DFT results

1. Sc2InAlN4 (Cm): PET-OMat-S (machine-learned potential) minimum optical phonon frequency ω$_{min}$ at the Γ point (imaginary modes negative) 145.0 cm⁻¹
2. LaAuGa2 (R-3m), +3% biaxial strain in the (0001) plane, other dimensions held: r²SCAN minimum optical phonon frequency ω$_{min}$ at the Γ point (imaginary modes negative) 62.58 cm⁻¹
3. LiBaZnF6 (P312): r²SCAN minimum optical phonon frequency ω$_{min}$ at the Γ point (imaginary modes negative) 50.53 cm⁻¹
4. Ag1 Pd1 Sc1 (Cmcm, no. 63), strained +4.5% in shear between [010] and [100]: r²SCAN minimum optical phonon frequency ω$_{min}$ at the Γ point (imaginary modes negative) 58.30 cm⁻¹
5. Lu2 Ni3 Rh1 (R$\bar{3}$m, no. 166): PBEsol minimum optical phonon frequency ω$_{min}$ at the Γ point (imaginary modes negative) 98.24 cm⁻¹
6. Al1 As2 In2 N1 (P3m1, no. 156): PBEsol minimum optical phonon frequency ω$_{min}$ at the Γ point (imaginary modes negative) 36.53 cm⁻¹
7. Al4 Fe5 Si1 (P4/mmm, no. 123): PBEsol minimum optical phonon frequency ω$_{min}$ at the Γ point (imaginary modes negative) 113.8 cm⁻¹
8. Mo1 N4 Zn3 (Pmn2$_{1}$, no. 31), biaxially strained by -3% in the (001) plane: PBEsol minimum optical phonon frequency ω$_{min}$ at the Γ point (imaginary modes negative) 103.0 cm⁻¹, average high-frequency dielectric constant 7.943, zero-frequency electronic refractive index (directional average) 2.818
9. GeCu2O4 (Fddd), -1% biaxial strain in the (110) plane: CHGNet 0.3.0 (machine-learned potential) minimum optical phonon frequency ω$_{min}$ at the Γ point (imaginary modes negative) 82.35 cm⁻¹
10. Ac1 N4 V1 Zn2 (I$\bar{4}$2m, no. 121), +2% [001] uniaxial strain: PBEsol minimum optical phonon frequency ω$_{min}$ at the Γ point (imaginary modes negative) 131.7 cm⁻¹, average high-frequency dielectric constant 9.262, zero-frequency electronic refractive index (directional average) 3.043
11. lead diselenide (PbSe$_{2}$) (I4/mcm, no. 140), biaxially strained by +1.5% in the (001) plane, cell otherwise fixed: GFN1-xTB (tight binding) minimum optical phonon frequency ω$_{min}$ at the Γ point (imaginary modes negative) 45.69 cm⁻¹
12. Hf1 In2 O6 Zn1 (R3, no. 146), at the lattice parameters of ZnIn$_{2}$GeO$_{6}$: PBEsol minimum optical phonon frequency ω$_{min}$ at the Γ point (imaginary modes negative) 123.9 cm⁻¹, average high-frequency dielectric constant 4.767, zero-frequency electronic refractive index (directional average) 2.183, birefringence (n$_{e}$ − n$_{o}$) -0.091
13. As1 O1 Sc1 Zn1 (R$\bar{3}$m, no. 166): PBEsol minimum optical phonon frequency ω$_{min}$ at the Γ point (imaginary modes negative) 78.15 cm⁻¹
14. SrBiAsO6 (P312), +2.4% biaxial strain in the (0001) plane, other dimensions held: r²SCAN minimum optical phonon frequency ω$_{min}$ at the Γ point (imaginary modes negative) 111.1 cm⁻¹
15. Ge3 Si1 (Pmma, no. 51), biaxially strained by -3% in the (010) plane: PET-MAD-S 1.6 (machine-learned potential) minimum optical phonon frequency ω$_{min}$ at the Γ point (imaginary modes negative) 71.06 cm⁻¹
16. Bi1 Ru1 Ta1 (F$\bar{4}$3m, no. 216): r²SCAN minimum optical phonon frequency ω$_{min}$ at the Γ point (imaginary modes negative) 137.1 cm⁻¹, mean phonon thermal conductivity κ$_{ph}$ at a temperature of 300 K 13.44 W m⁻¹ K⁻¹, average lattice thermal conductivity of the isotopically pure crystal at 300 K 13.51 W m⁻¹ K⁻¹